Q: What does r2SCAN0 give for YP₃O₉ [C222₁]?
A: The computed band gap is 8.87 eV.

Q: What does r2SCAN+rVV10 give for CsNO₂ [Imm2] (spin-unpolarized)?
A: The formation energy is -1.01 eV/atom.
In the lab, CsNO2 (Pm-3m) shows a formation enthalpy of -85 kcal/mol, or -0.921 eV/atom (298 K).

Q: What does r2SCAN meta-GGA give for CsLi₅S₃ (cesium lithium sulfide) [P4/mmm]?
A: The formation energy is -1.42 eV/atom.

Q: What does r2SCAN meta-GGA give for Na₃PtSb (sodium platinum antimonide) [P2₁3]?
A: The atomic volume is 22.0 Å³/atom.

Q: What does r2SCAN meta-GGA give for K₂ZnGeTe₄ [C2]?
A: The formation energy is -0.70 eV/atom.

Task: estimate the r2SCAN+U result for NiInF₆ (nickel indium fluoride) [P312].
Answer: formation energy -2.30 eV/atom

Task: estimate the r2SCAN+rVV10 result for GaTaCl₆ (gallium tantalum chloride) [R3].
Answer: volumetric mass density 3.53 g/cm³ and E_coh 3.85 eV/atom

Task: estimate the r2SCAN meta-GGA result for C15 GdIr₂.
Answer: volumetric mass density 16.62 g/cm³, energy above the convex hull of competing phases -170 meV/atom, E_coh 6.92 eV/atom and density of states at the Fermi level 0.46 per eV per atom

Task: estimate the r2SCAN meta-GGA result for Ta₅As₄ (tantalum arsenide) [I4/m].
Answer: volumetric mass density 12.00 g/cm³, energy above the convex hull of competing phases -13 meV/atom, E_coh 6.29 eV/atom and density of states at the Fermi level 0.29 per eV per atom

Q: What does r2SCAN meta-GGA give for Ti₃BC [R-3m]?
A: The shear elastic modulus is 82 GPa and the Young modulus is 210 GPa.

Q: What does r2SCAN linear response, mean field give for KFePdF₆ (potassium iron palladium fluoride) [P4₂/mmc]?
A: The T_N^MFA (linear response) is 781 K.

Task: estimate the HSEsol result for stibnite (Sb₂S₃).
Answer: formation energy -0.28 eV/atom
When it is measured, the formation enthalpy is -36 kcal/mol (298 K).